Formula	Symmetry	Method	Remark	Bulk modulus [GPa]
Rh3Zn2Sb	P-3m1	PET-OMAD-S (machine-learned potential)	-	179
monoclinic ordered In0.6Ga0.4P0.2As0.8	Cm, no. 8	SevenNet-l3i5 (machine-learned potential)	-	53
monoclinic FeTa2S6	Cm, no. 8	PET-OMat-S+D3(BJ) (machine-learned potential)	-	60
InRhBr6	C2	MACE-MPA-0+D3(BJ) (machine-learned potential)	-	17
CrSbSe	P213	DFT (PBEsol)	-	86
cubic TaV2Ru	F-43m, no. 216	PET-OMat-S (machine-learned potential)	-	216
trigonal Cd3HgZn2Te6	P3m1, no. 156	DFT (PBEsol)	-	44
tetragonal LaNiGeN	P4/nmm, no. 129	DFT (PBEsol)	-	139
cubic LaYNiCu	F-43m, no. 216	PET-OMat-S (machine-learned potential)	-	67
rhombohedral PdPt3Te8	R-3, no. 148	r2SCAN meta-GGA	doubtful: differences from other cells or methods may come from unequal k-meshes, smearings or other settings	93
triclinic BiTeSe4	P-1, no. 2	DFT-LDA	-	44
cubic ordered Al0.75Ga0.25As	P-43m, no. 215	DFT (PBEsol)	-	72
orthorhombic BaAuSn	Imm2, no. 44	PET-OMat-S (machine-learned potential)	-	41
triclinic ordered ZnSi0.25Ge0.75O3	P-1, no. 2	rigid-ion Morse (force field)	-	222
tetragonal Sc2ZrCo3	P4/mmm, no. 123	r2SCAN meta-GGA	-	112
monoclinic Ag2Se2S	C2/m, no. 12	PET-OMat-S (machine-learned potential)	-	41